Calculated properties

We ran HSE06 on inverse Heusler Mn2NiGa in F-43m and found that its volume is 14.1 Å³ per atom.
When Mg2Pt4Zn2B in I4/mmm is calculated with WC, the calculated band gap is 0.00 eV.